C4HfTi2W (R3m), same cell size and shape as TaWTi2C4 by HSE → density of electronic states g(E) within roughly 0.2 eV on either side of the Fermi level 0.161 states/eV per atom
rock-salt CTa (Fm-3m), uniaxial [111] strain of +3%, laterally clamped by LAK → density of electronic states g(E) within roughly 0.2 eV on either side of the Fermi level 0.309 states/eV per atom, average Fermi velocity 9.823 10⁵ m/s, ΔE vs. the undeformed cell 17.15 meV per atom, tension-positive uniaxial stress 16.09 GPa